Compound, Case, Functional, Remark, Result
"amorphous mixed oxide of indium, gallium and zinc in the atomic proportions 3:1:1", "O atom (bonded to 2 In and 2 Zn; 2.75 Å from the defect) at interstitial H (charge +1; as a hydroxyl; nearest metals In at 2.5 Å, Ga at 2.6 Å, In at 2.7 Å, In at 2.7 Å and In at 2.7 Å)", LAK on r2SCAN geometries, such values missed their lab check; a learned potential made the glass, ¹⁷O quadrupolar coupling constant C_Q 2.76 MHz
amorphous In-Ga-Zn oxide (In:Ga:Zn = 2:3:1), "O atom (bonded to 3 In and 1 Ga; 2.35 Å from the defect) at interstitial H (charge -1; as a hydroxyl; nearest metals In at 2.6 Å, In at 2.7 Å, In at 2.7 Å, In at 2.8 Å and In at 2.9 Å)", HSE06 on r2SCAN geometries, "such values missed their lab check; a learned potential made the glass; it may ionize in a larger cell; metals trap two of the electrons, and in HSE06 such forms are almost never as stable as charge +1; includes a lasting rearrangement of the glass", ¹⁷O quadrupolar coupling constant C_Q 3.19 MHz
"indium gallium oxide (amorphous, 3 In per 1 Ga)", "O atom (bonded to 2 In and 1 Ga at 1.82 to 2.20 Å), defect-free, quenched sample 7", r2SCAN, such values missed their lab check; a learned potential made the glass, ¹⁷O quadrupolar coupling constant C_Q 3.65 MHz; quadrupole asymmetry parameter η 0.86
"amorphous mixed oxide of indium, gallium and zinc in the atomic proportions 2:1:1", "O atom (bonded to 3 In and 1 Ga; 2.92 Å from the defect) at interstitial H (charge -1; as H on metal; nearest metals In at 1.8 Å, Ga at 1.9 Å, Ga at 2.7 Å, Ga at 3.2 Å and In at 3.2 Å)", r2SCAN, "such values missed their lab check; a learned potential made the glass; the structure isn't a minimum in HSE06; usually not the lowest form at this charge; includes a lasting rearrangement of the glass; the sign means little, as η is near 1", ¹⁷O quadrupolar coupling constant C_Q -1.26 MHz; quadrupole asymmetry parameter η 0.95
amorphous form of Ga2O3, "O atom (bonded to 2 Ga at 1.84 to 1.90 Å), defect-free, quenched sample 6", r2SCAN, such values missed their lab check; a learned potential made the glass, ¹⁷O quadrupolar coupling constant C_Q -4.69 MHz; quadrupole asymmetry parameter η 0.72
"indium zinc oxide (amorphous, 2 In per 1 Zn)", "O atom (bonded to 1 In and 3 Zn; 3.44 Å from the defect) at an O vacancy (charge +2; the missing O was bonded to 3 In; nearest metals In at 2.0 Å, In at 2.3 Å, Zn at 3.3 Å, In at 3.3 Å and In at 3.6 Å)", LAK on r2SCAN geometries, such values missed their lab check; a learned potential made the glass; the structure isn't a minimum in HSE06; includes a lasting rearrangement of the glass, ¹⁷O quadrupolar coupling constant C_Q -2.77 MHz
"indium zinc oxide (amorphous, 1 In per 2 Zn)", "O atom (bonded to 2 In and 2 Zn; 2.83 Å from the defect) at interstitial H (charge +1; as a hydroxyl; nearest metals Zn at 2.3 Å, Zn at 2.5 Å, In at 2.7 Å, In at 2.7 Å and In at 2.7 Å)", HSE06 on r2SCAN geometries, such values missed their lab check; a learned potential made the glass, ¹⁷O quadrupolar coupling constant C_Q -4.18 MHz
amorphous form of In2O3, "O atom (bonded to 4 In at 2.11 to 2.33 Å), defect-free, quenched sample 6", HSE06 on r2SCAN geometries, such values missed their lab check; a learned potential made the glass, ¹⁷O quadrupolar coupling constant C_Q 1.93 MHz
amorphous In-Ga oxide (In:Ga = 2:1), "O atom (bonded to 2 In and 1 Ga; 3.32 Å from the defect) at an O vacancy (charge 0; the missing O was bonded to 2 In and 1 Ga; nearest metals In at 1.7 Å, In at 1.9 Å, Ga at 2.0 Å, In at 3.6 Å and In at 3.8 Å)", HSE06 on r2SCAN geometries, such values missed their lab check; a learned potential made the glass, ¹⁷O quadrupolar coupling constant C_Q 5.22 MHz
"amorphous mixed oxide of indium, gallium and zinc in the atomic proportions 1:1:2", "O atom (bonded to 1 Ga and 2 Zn at 1.80 to 1.92 Å), defect-free, quenched sample 8", HSE06 on r2SCAN geometries, such values missed their lab check; a learned potential made the glass, ¹⁷O quadrupolar coupling constant C_Q 5.01 MHz
"gallium zinc oxide (amorphous, 1 Ga per 1 Zn)", "O atom (bonded to 1 Ga and 3 Zn; 3.27 Å from the defect) at an O vacancy (charge 0; the missing O was bonded to 2 Ga and 1 Zn; nearest metals Ga at 1.4 Å, Zn at 1.8 Å, Ga at 2.0 Å, Zn at 3.1 Å and Zn at 3.2 Å)", r2SCAN, such values missed their lab check; a learned potential made the glass, ¹⁷O quadrupolar coupling constant C_Q -3.64 MHz; quadrupole asymmetry parameter η 0.42
amorphous In-Ga oxide (In:Ga = 1:1), "O atom (bonded to 4 In; to 5 In without the defect; 3.66 Å from the defect) at an O vacancy holding one H (charge +1; as H on metal; the missing O was bonded to 3 In and 1 Ga; nearest metals In at 2.5 Å, In at 2.5 Å, In at 2.7 Å, Ga at 2.7 Å and In at 3.0 Å)", LAK on r2SCAN geometries, such values missed their lab check; a learned potential made the glass; includes a lasting rearrangement of the glass, ¹⁷O quadrupolar coupling constant C_Q -1.59 MHz
"amorphous mixed oxide of indium, gallium and zinc in the atomic proportions 4:1:1", "O atom (bonded to 4 In; 3.43 Å from the defect) at an O vacancy with one H 3.2 Å away (charge -1; as H on metal; the missing O was bonded to 2 In, 1 Ga and 1 Zn; the metals nearest to the vacant site are Ga at 1.5 Å, In at 1.9 Å, In at 2.1 Å, Ga at 3.7 Å and In at 3.8 Å)", r2SCAN, "such values missed their lab check; a learned potential made the glass; it may ionize in a larger cell; metals trap two of the electrons, and in HSE06 such forms are almost never as stable as charge +1; includes a lasting rearrangement of the glass", ¹⁷O quadrupolar coupling constant C_Q -2.44 MHz; quadrupole asymmetry parameter η 0.25
"indium zinc oxide (amorphous, 1 In per 3 Zn)", "O atom (bonded to 1 In and 3 Zn; to 2 In and 2 Zn without the defect; 3.70 Å from the defect) at an O vacancy holding one H (charge -1; as H on metal; the missing O was bonded to 1 In and 3 Zn; nearest metals Zn at 1.9 Å, Zn at 2.1 Å, Zn at 2.1 Å, In at 2.2 Å and Zn at 3.1 Å)", HSE06 on r2SCAN geometries, "such values missed their lab check; a learned potential made the glass; it may ionize in a larger cell; metals trap two of the electrons, and in HSE06 such forms are almost never as stable as charge +1", ¹⁷O quadrupolar coupling constant C_Q 3.94 MHz
"indium zinc oxide (amorphous, 5 In per 1 Zn)", "O atom (bonded to 2 In and 1 Zn at 1.84 to 2.07 Å), defect-free, quenched sample 4", HSE06 on r2SCAN geometries, such values missed their lab check; a learned potential made the glass, ¹⁷O quadrupolar coupling constant C_Q 4.32 MHz
"amorphous mixed oxide of indium, gallium and zinc in the atomic proportions 2:1:3", "O atom (bonded to 1 In, 1 Ga and 1 Zn at 1.81 to 2.16 Å), defect-free, quenched sample 5", HSE06 on r2SCAN geometries, such values missed their lab check; a learned potential made the glass, ¹⁷O quadrupolar coupling constant C_Q 4.39 MHz